DFT results

Crystal; Space group; System; Theory; Result; observed
BaMg₂N₂O₈; #147; -; HSE06+BSE; "binding energy of the lowest direct exciton 1.052 eV; refractive index at 589 nm with excitons 1.695"; -
B3 LiCl(110) surface; -; 3.8 Å thin film; HSE06+BSE; "binding energy of the lowest direct exciton 2.926 eV; energy of the lowest bright exciton 4.421 eV"; -
Ca4H3F5; Pm; -; HSE06+BSE; "binding energy of the lowest direct exciton 1.241 eV; energy of the lowest bright exciton 4.845 eV; refractive index at 589 nm with excitons 1.826"; -
MgC₂; #12; -; HSE06+BSE; "binding energy of the lowest direct exciton 0.671 eV; refractive index at 589 nm with excitons 2.182"; -
In₂S₃; #8; two-dimensional crystal, 1-layer-thick film; HSE06+BSE; binding energy of the lowest direct exciton 0.710 eV; -
TiO₂(B); #12; -; HSE06+BSE; "binding energy of the lowest direct exciton 0.557 eV; energy of the lowest bright exciton 4.073 eV; refractive index at 589 nm with excitons 2.458"; "TiO2 (anatase, I41/amd): refractive index 2.45; TiO2 (rutile, P42/mnm): exciton binding energy 4 meV (1.6 K, approximate, 1s exciton peak below main edge, wavelength-modulated optical absorption)"
BaSrTi₂O₆; #44; -; HSE06+BSE; "binding energy of the lowest direct exciton 0.380 eV; refractive index at 589 nm with excitons 2.466"; Ba0.5Sr0.5TiO3 (alloy, Pm-3m): refractive index 2.45 (film, at 470 nm, 298 K)
Tl₂PtCl₄Br₂(101) surface; #139; 5.7 Å thin film; HSE06+BSE; "binding energy of the lowest direct exciton 2.086 eV; energy of the lowest bright exciton 2.552 eV"; -
NaTlCl4; I41/a; -; HSE06+BSE; "binding energy of the lowest direct exciton 0.931 eV; energy of the lowest bright exciton 2.466 eV"; -
MoO₃; #9; -; HSE06+BSE; binding energy of the lowest direct exciton 0.570 eV; -
Mo₂S₃Te; #12; two-dimensional crystal, 1-layer-thick film; HSE06+BSE; "binding energy of the lowest direct exciton 0.515 eV; energy of the lowest bright exciton 1.570 eV"; -
Cs₂Br₂Cl₃F; #156; -; HSE06+BSE; binding energy of the lowest direct exciton 3.248 eV; -
alpha-ZrNCl; -; two-dimensional crystal, 1-layer-thick film; G0W0+BSE; "binding energy of the lowest direct exciton 0.790 eV; energy of the lowest bright exciton 2.647 eV"; -
reidite (ZrSiO4); I41/a; -; HSE06+BSE; "binding energy of the lowest direct exciton 0.783 eV; energy of the lowest bright exciton 5.247 eV; refractive index at 589 nm with excitons 2.122"; ZrSiO4 (zircon, I41/amd): refractive index 1.923 (white light)
K₂NH₅; #8; -; HSE06+BSE; "binding energy of the lowest direct exciton 1.446 eV; energy of the lowest bright exciton 3.471 eV; refractive index at 589 nm with excitons 1.905"; -
Ge₂O₃; #148; -; HSE06+BSE; "binding energy of the lowest direct exciton 0.593 eV; energy of the lowest bright exciton 3.925 eV; onset of strong absorption (10 per μm) 3.738 eV; reflectance at 589 nm 14.43 %; refractive index at 589 nm 2.225"; -